Calculations on a free-standing (010) slab of polar orthorhombic (Pca21) HfO₂ with 7 cation layers (polar axis c, bare) with r²SCAN+rVV10 (remark: the same calculation in HSE06 missed its lab check; the k-mesh can miss a band edge) yield an IP (bulk VBM, higher-vacuum-level side) of 7.81 eV and an ionization energy from the bulk VBM at the surface with the lower vacuum level of 7.60 eV.
Calculations on a free-standing (010) slab of polar orthorhombic (Pca21) ZrO₂ with 6 cation layers (polar axis c, with 2 × (O replaced by NH) on each face per 27 Å² cell) with one-shot HSE06 on r²SCAN+rVV10 orbitals and geometries (remark: this method missed its lab check; sensitive to the arrangement of H; the k-mesh can miss a band edge) yield an E_vac − E_VBM(bulk) averaged over both surfaces of 6.94 eV.